an isolated pair of neutral Ne and Kr atoms, lowest electronic state found, head-on collision, by centre-of-mass energy; scalar-relativistic MP2 (remark: the same calculation in r2SCAN missed its lab check on noble gases' repulsion below 80 eV); minimum internuclear distance at a collision energy of 1000 eV 0.4517 angstrom; minimum internuclear distance at a collision energy of 3000 eV 0.2956 angstrom
pair of neutral Cl and Sn atoms in vacuum, lab energies for Cl on stationary Sn, classical scattering off the repulsive wall of the lowest electronic state found; scalar-relativistic r²SCAN (remark: not checked against measurements); nuclear stopping cross-section ε_n at an incident energy of 130 eV 199 eV Å²; nuclear stopping cross-section ε_n at an incident energy of 390 eV 355 eV Å²; nuclear stopping cross-section ε_n at an incident energy of 1299 eV 619 eV Å²; nuclear stopping cross-section ε_n at an incident energy of 3896 eV 901 eV Å²